{"formula": "substitutional W on an Zn site with added H near the amorphous Al₂O₃/amorphous InGaZn₄O₇ interface", "case": "a-InGaZn₄O₇ side of interface 1, d = 6.9 Å", "xc": "HISS", "remark": "one site in one model; shallow levels aren't counted; a lower state of another sort isn't counted", "stable defect charge at E_F − E_V = 0, with E_V that of a-InGaZn₄O₇ [e]": 5, "equilibrium charge state at E_F = E_C in a-InGaZn₄O₇ [e]": 3}
{"formula": "interstitial O near the a-HfO₂/a-InGaZn₄O₇ interface", "case": "0.5 Å from interface 1 in a-InGaZn₄O₇, bonded to 2 O for q = +2 and to 2 Hf + 1 Zn for q = -2", "xc": "r2SCAN meta-GGA", "remark": "one site in one model; shallow levels aren't counted; includes a wider rearrangement of the stack; the defect moves or rebonds away from this site; its depth differs with its charge", "stable defect charge at E_F − E_V = 0, with E_V that of a-InGaZn₄O₇ [e]": 2, "equilibrium charge state at E_F = E_C in a-InGaZn₄O₇ [e]": -2}